DFT results

## aluminium antimonide (AlSb), Zn$_{\mathrm{Al}}$, defects of charge -1 at 1 × 10²⁰ cm⁻³, no scattering by free electrons or holes
HSE06 (partly with r2SCAN force constants) + T-matrix and Boltzmann transport results
remark: the same calculation in r2SCAN missed its lab check on dopants that give free carriers; the defect's scattering is probably a little low
κ$_{ph}$ at 300 K for a 20 nm phonon-boundary scattering length: 5.35 W m-1 K-1
κ$_{ph}$ at 300 K for a 100 nm phonon-boundary scattering length: 12.8 W m-1 K-1
κ$_{ph}$ at 300 K for a 1000 nm phonon-boundary scattering length: 27.0 W m-1 K-1

## diamond cubic Si [Fd-3m], interstitial Zn, charge +1, 1 unpaired electron, no free-carrier scattering, 1e20 defects/cm³
PBEsol (partly with r2SCAN force constants) + T-matrix and Boltzmann transport results
remark: the same calculation in r2SCAN missed its lab check on dopants that give free carriers; leaves out scattering by the defect's spin or reorientation
phonon thermal conductivity at 300 K including only the defect's force-constant perturbation and not its mass: 106 W m-1 K-1

## beta-gallia [No. 12], Cu$_{\mathrm{i}}$, defects of charge +1 at 1 x 10^20 /cm^3, no scattering by free electrons or holes, axis convention a > c > b
HSE06 (partly with r2SCAN force constants) + T-matrix and Boltzmann transport results
remark: the same calculation in r2SCAN missed its lab check on dopants that give free carriers; the defect's scattering is probably a little low
κ$_{L}$ along a at 300 K: 10.6 W m-1 K-1
phonon thermal conductivity in the b direction at 300 K: 16.5 W m-1 K-1
lattice thermal conductivity perpendicular to the ab plane at 300 K: 14.2 W m-1 K-1

## w-AlN, Bi on Al's site, charge +2, no free-carrier scattering, 1e20 defects/cm³, averaged over directions
HSE06 (partly with r2SCAN force constants) + T-matrix and Boltzmann transport results
remark: the same calculation in r2SCAN missed its lab check on dopants that give free carriers; the defect's scattering is probably a little low; from a small supercell, whose images affect the defect strongly
κ$_{ph}$ at 300 K for a 20 nm phonon-boundary scattering length: 27.7 W m-1 K-1
κ$_{ph}$ at 300 K for a 100 nm phonon-boundary scattering length: 54.4 W m-1 K-1
κ$_{ph}$ at 300 K for a 1000 nm phonon-boundary scattering length: 77.5 W m-1 K-1